First-principles data

yavapaiite-type BaGe(PO4)2 [C2/m] by r²SCAN → B_0 82 GPa
MgRh2Ga4 [P42/mnm, No. 136] by r²SCAN → average Bader volume of Mg 6.2 Å^3, average Bader volume of Rh 21.2 Å^3, average Bader volume of Ga 15.8 Å^3
Ba8CuGa2 [C2/m, No. 12] by r²SCAN → copper electric field gradient (V_zz) 2.35 ×10²¹ V/m², asymmetry parameter of the electric field gradient at Cu 0.41, magnitude of e²qQ/h at the Cu site 12.5 MHz, highest Cu NQR frequency 6.41 MHz, gallium electric field gradient (V_zz) -3.98 ×10²¹ V/m², asymmetry parameter of the electric field gradient at Ga 0.79
In2HfO5 [Pnma, No. 62] by r²SCAN → first-order pressure coefficient of the electronic gap 27.7 meV/GPa, calculated volume deformation potential of the band gap a_V -4.44 eV, incompressibility K 160 GPa
Nb5Cu [Cmmm] by r²SCAN → volume per atom 17.0 Å^3/atom
Sr3Cu2Si3 [Cmcm] by r²SCAN → L* value 73, a* value -4, CIELAB yellow-blue coordinate b* 8, CIELAB chroma 8
SrAgAl2 [Cmcm, No. 63] by r²SCAN → occupation n_4d per Ag atom 9.7, mean energy of the filled silver 4d states measured from the Fermi level -5.93 eV, occupation n_3p per Al atom 2.6, mean energy of the filled aluminum 3p states measured from the Fermi level -2.51 eV
Na6BrCl5 [C2/m, No. 12] by HSE06 → calculated band gap E_g 6.17 eV